Simulation summary

| Formula | Symmetry | System | Theory | Remark | Surface formation energy [J/m²] |
|---|---|---|---|---|---|
| NbCrTe5 | P2_1/m, no. 11 | (100) surface, 8.8 Å film | HSE06 hybrid DFT | doubtful: it includes the strain energy of another functional's geometry | 0.70 |
| YCo2Ge2 | I4/mmm | (100) surface, 5.8 Å film | GGA-PBEsol | - | 2.05 |
| SrScSn | P4/nmm, no. 129 | (100) surface, 7.2 Å film | r2SCAN meta-GGA | - | 0.91 |
| Ga2Al3O8 | C2/m, no. 12 | (100) surface, 13.5 Å film | MACE-MPA-0 (machine-learned potential) | - | 0.80 |